Computed values

compound, space group, system, theory, remark, "change in formation energy at a hydrostatic volume change of -1.5% (charge -1, Fermi level at the valence band top) [meV]", "change in formation energy at a hydrostatic volume change of +1.5% (charge -1, Fermi level at the valence band top) [meV]", "change in formation energy at -2% biaxial strain in the (001) plane (charge -1, Fermi level at the valence band top) [meV]", "change in formation energy at -1% strain under uniaxial stress along [100] in the most favourable orientation (charge -1, Fermi level at the valence band top) [meV]", "change in formation energy at +1% strain under uniaxial stress along [100] in the most favourable orientation (charge -1, Fermi level at the valence band top) [meV]"
4H-SiC, "P6₃mc, #186", "Be_Si-Sc_Si complex, in its lowest form at each charge", HSE06 hybrid DFT, not checked against measurements, 73, -81, -81, -245, -197